Computed values

Crystal  Symmetry  System  Functional  Remark  Li–Si separation averaged over 3 neighbours of the defect's lithium atom (64-site supercell, single-k-point sampling) [Å]
diamond cubic Si  Fd-3m  Pt on Si's site next to interstitial Li, charge +1, C3v symmetry  HSE06 at r2SCAN's lattice  the ground state's spin is unsure  2.426